First-principles data

According to r2SCAN+DMFT at 300 K, orthorhombic dichromium pentoxide (Cr2O5) (Pmmn, no. 59) (double counting: following, bands: r2scan, kelvin: 300) has a spectral weight on magnetic ions normalised to the total at the poorer edge of the DMFT energy gap, assigned 0 if there is no gap or a broad band sets it of 0.00 %.
According to r2SCAN+U+rVV10, trigonal Ni10O9(OH)2 (P-3m1, no. 164) has a density ρ of 6.35 g/cc and a ΔE vs. competing phases of 8 meV/atom.
According to r2SCAN+rVV10, orthorhombic yttrium bismuth hafnium oxide (YBiHfO5) (Pbca, no. 61) has a density ρ of 8.13 g/cc, a ΔE vs. competing phases of 23 meV/atom and a cohesive energy of 6.58 eV/atom.
According to DFT (r2SCAN), tetragonal niobium technetium oxide (Nb3TcO10) (I4/mmm, no. 139) has a modulus of elasticity in shear of 69 GPa and a Young's modulus of 182 GPa.
At the DFT (r2SCAN) level, Co2Ni (Immm) shows a maximum atomic magnetic moment μ_max of 1.96 Bohr magnetons, a saturation magnetic polarisation Js of 1.59 T, a magnitude of the spin polarization at the Fermi level of 75 % and a ferromagnetic stabilization energy relative to the lowest competing magnetic order of 134 meV per magnetic atom.
According to DFT (r2SCAN), the (011) surface of MgGaNOF6 (Ima2) (remark: may be polar) has a γ_surf of 0.52 J m-2.
According to DFT (r2SCAN), monoclinic calcium rhodium silicide (Ca2RhSi) (P21/c, no. 14) (remark: the magnetic order is undecided) has a maximum atomic magnetic moment μ_max of 0.06 Bohr magnetons, a saturation magnetic polarisation Js of 0.03 T and a magnitude of the spin polarization at the Fermi level of 4 %.
At the DFT (r2SCAN) level, tetragonal intermetallic Mn3Fe4Pd (P4mm, no. 99) shows a net spin moment of 0.00 μ_B/atom.
At the DFT (r2SCAN) level, LaCr3 (P4/nmm) shows a density ρ of 6.04 g/cc, a ΔE vs. competing phases of 51 meV/atom, a cohesive energy of 3.55 eV/atom and a D(EF) of 0.45 per eV per atom.
According to DFT (r2SCAN), hexagonal Hf3SiC2 (P63/mmc, no. 194) has a cell volume per atom of 14.5 Å3/atom.
According to r2SCAN+U, orthorhombic cobalt iridium oxide (Co2IrO4) (Pmn21, no. 31) has a cell volume per atom of 11.3 Å3/atom.
At the DFT (r2SCAN) level, orthorhombic calcium cobalt iron nitride (Ca2CoFe2N3) (Pccn, no. 56) shows a net spin moment of 0.00 μ_B/atom.